Calculated properties

Calculations on a vacuum-separated HfO2 (-111) slab containing 3 cation layers and constructed from the monoclinic structure (space group P21/c) (bare) with one-shot HSE06 on r2SCAN+rVV10 orbitals and geometries (remark: not checked against measurements; the k-mesh can miss a band edge) yield an average ionization potential of the two surfaces of 7.59 eV, a mean of the top- and bottom-surface EAs of 1.93 eV and a computed energy gap (counting any surface states) of 5.7 eV. Calculations on a free-standing (111) slab of polar orthorhombic (Pca21) Hf0.5Zr0.5O2 with 4 cation layers (polar axis c, Hf and Zr in alternate planes, with 1 × (F⁻ added on the positive face and O replaced by F on the negative face) per 45 Å² cell) with one-shot HSE06 on r2SCAN+rVV10 orbitals and geometries (remark: this method missed its lab check; the k-mesh can miss a band edge) yield an E_vac − E_VBM(bulk) at the positive polar surface of 8.38 eV and an IP (bulk VBM, P⁻ surface) of 8.00 eV. Calculations on a free-standing (100) film of 8 cation layers cut from tetragonal (P42/nmc) ZrO2 (indexed on a 3.6 × 3.6 × 5.2 Å cell, with 3 × (O added as a peroxide) on each face per 37 Å² cell) with one-shot HSE06 on r2SCAN+rVV10 orbitals and geometries (remark: not checked against measurements; it may have no barrier to the lower form; only metastable; the k-mesh can miss a band edge) yield an average ionization potential of the two surfaces of 7.18 eV, a mean of the top- and bottom-surface EAs of 2.24 eV and a computed energy gap (counting any surface states) of 4.9 eV. With r2SCAN+rVV10, we obtain for a free-standing (100) film of 7 cation layers cut from body-centred tetragonal (P42/mnm) AlN (indexed on a 5.3 × 5.3 × 3.1 Å cell, bare) (remark: not checked against measurements; the k-mesh can miss a band edge) an average ionization potential of the two surfaces of 5.86 eV, a mean of the top- and bottom-surface EAs of 2.09 eV and a computed energy gap (counting any surface states) of 3.8 eV.